First-principles data

Crystal; Space group; Case; Theory; Result; measured
TiZr3S6Se2; R-3m; -; MACE-MPA-0+D3(BJ) (machine-learned potential); "VRH shear modulus G 26.38 GPa; Young's modulus (Voigt–Reuss–Hill average) 66.60 GPa; elastic constant C11 80.04 GPa; elastic constant C12 26.61 GPa; elastic constant C13 27.27 GPa; elastic constant C33 100.1 GPa"; -
Sb; No. 12; -; vdW-DF; "VRH shear modulus G 12.92 GPa; Young's modulus (Voigt–Reuss–Hill average) 32.61 GPa"; "Sb (R-3m): shear modulus 19.6 GPa (291 K); Sb (rhombohedral, R-3m): Young's modulus 78 GPa"
RbYBiH; R3m; on the lattice of RbInBiH; r2SCAN; "VRH shear modulus G 7.59 GPa; Young's modulus (Voigt–Reuss–Hill average) 20.91 GPa; elastic constant C11 35.66 GPa; elastic constant C12 27.02 GPa; elastic constant C13 22.20 GPa"; -
Cr4RhPt; No. 216; -; PET-OMat-S (machine-learned potential); "VRH shear modulus G 100.8 GPa; Young's modulus (Voigt–Reuss–Hill average) 263.6 GPa; elastic constant C11 358.8 GPa; elastic constant C12 163.0 GPa; elastic constant C44 102.8 GPa; Poisson's ratio ν_H in the Hill approximation 0.307"; -